When Sc<sub>3</sub>InN<sub>4</sub> in C2/c is calculated with DFT (r2SCAN), the mean electron effective mass is 0.43 m_e. When an atomically thin sheet of ZrSnS<sub>4</sub> is calculated with r2SCAN+rVV10, the electron affinity is 6.29 eV. When the (11-20) surface of CoNiCu4 in P3m1 (6.2 Å film) is calculated with DFT-PBEsol, the density of states within about 0.2 eV of the Fermi level is 0.746 states/eV per atom, the spin polarisation near the Fermi level is -53.74 % and the largest spin moment on one atom is 1.877 μB. When neutral Vac<sub>Ta</sub> (site 1 of 2) in ZrTa<sub>4</sub>C<sub>5</sub> in I4/mmm (50-atom cell, from the pure elements) is calculated with MACE-MPA-0 (machine-learned potential), the formation energy is 4.58 eV. When Sn<sub>Si</sub> in MgCu<sub>2</sub>SiSe<sub>4</sub> in I-42m (1 in 4) is calculated with hybrid DFT (HSE06), the calculated widest gap near the Fermi level is 1.614 eV and the calculated gap between filled and empty levels is 1.614 eV. When the HfTi<sub>2</sub>V<sub>2</sub>N<sub>5</sub> (110) surface in I4/mmm (4.2 Å film) is calculated with DFT-PBEsol, the density of states within about 0.2 eV of the Fermi level is 0.768 states/eV per atom. When the Ag<sub>2</sub>AlBSe<sub>4</sub> (100) surface in I-4 (14.4 Å film) is calculated with PBEsol+D3(BJ) (remark: doubtful: it includes the strain energy of another functional's geometry), the surface energy is 0.90 J/m2. We ran hybrid DFT (HSE06) on MnNi<sub>2</sub>S<sub>6</sub> in C2/m and found that its largest spin moment on one atom is 3.329 μB. We ran MS-B86bl on MgZn<sub>3</sub>O<sub>4</sub> in Pmmm and found that its formation energy is -1.52 eV/atom. We ran HISS on a (11-20)-oriented surface of LiSbO<sub>3</sub> (lithium antimonate) in R-3c (10.4 Å film) and found that its calculated band gap is 3.72 eV. We ran DFT (LDA) on Ag<sub>2</sub>SiS<sub>3</sub> in Cmc2<sub>1</sub> and found that its lowest optical phonon at the zone centre (negative if imaginary) is 32.22 cm⁻¹. We ran r2SCAN-L on AuAg<sub>2</sub>Sn in P4/mmm and found that its density of states within about 0.4 eV of the Fermi level is 0.309 states/eV per atom.